Simulation summary

## monoclinic Ag2RhF8 (space group C2/m)
r²SCAN results
elastic constant (C44): 5.7 GPa
elastic constant (C55): 7.7 GPa
elastic constant (C66): 7.4 GPa
elastic constant (C15): 16.6 GPa
elastic constant (C25): 3.9 GPa
elastic constant (C35): 7.7 GPa